Simulation summary

Mg₂CdZnO₄ (Cm, monoclinic), (001) in-plane biaxial strain of +1% by PBEsol -> mean atomic volume 12.9 A^3/atom
Ca₂AuSn (P4/mmm, tetragonal) by r2SCAN -> ΔEf -0.77 eV per atom
TiTaNbAl₉ (Fmm2, orthorhombic) by HSE06 -> DOS near EF (about ±0.4 eV) 0.219 states/eV per atom
MoIr (P4/mmm, tetragonal), with the lattice vectors of VIr by HSEsol (remark: without LO-TO splitting) -> top zone-centre optical mode 233 cm⁻¹
Ca₂ZnO₃ (P3̄m1, trigonal) by r2SCAN+D3(BJ) -> average ε∞ 3.926, long-wavelength refractive index n∞ averaged over polarisation directions 1.981, birefringence (ne − no) -0.040
InGe₂Te₃ (P3̄m1, trigonal) by r2SCAN -> ρλ along the c-axis 19.54 10⁻¹⁶ Ω m²
Cd2HgSe3 (Cc), +1.5% biaxial strain in the (001) plane by optPBE-vdW (remark: without LO-TO splitting) -> top zone-centre optical mode 172 cm⁻¹
K₂HSCl (P2₁/m, monoclinic) by HSE06+BSE -> EB of the lowest-lying direct exciton 1.198 eV, optical gap (lowest bright exciton) 3.460 eV, BSE refractive index at 589 nm 1.814
CsCl₃ (R3̄m, rhombohedral) by HSE06 (remark: doubtful: two programs disagree under PBEsol) -> c-axis length 21.25 Å
Ag₃AsS₄ (silver thioarsenate) (Pmn2₁, orthorhombic) by PBEsol -> lowest zone-center optical phonon frequency (negative if imaginary) 29.06 cm⁻¹
AgAuInBS₄ (I4̄, tetragonal) by HSE06 -> mean atomic volume 20.1 A^3/atom
KNaGa₂Si₂ (P4mm, tetragonal) by PET-OMat-S (machine-learned potential) -> lowest zone-center optical phonon frequency (negative if imaginary) 66.70 cm⁻¹
BaSrCrTaO₆ (F4̄3m, cubic) by mBJ (remark: not the ground state) -> maximum site-projected spin moment 2.698 μ_B
Mo₃Co₃Al₂ (R32, rhombohedral), under an applied pressure of 4 GPa by PET-OMat-S (machine-learned potential) -> lowest zone-center optical phonon frequency (negative if imaginary) 56.71 cm⁻¹
YRu2GeP (I4mm) by r2SCAN -> mean atomic volume 16.6 A^3/atom
Rb₂SnF₂Cl₄ (C2/m, monoclinic), with the lattice vectors of Rb₂GeF₂Cl₄ by WC -> computed lowest direct bandgap 3.424 eV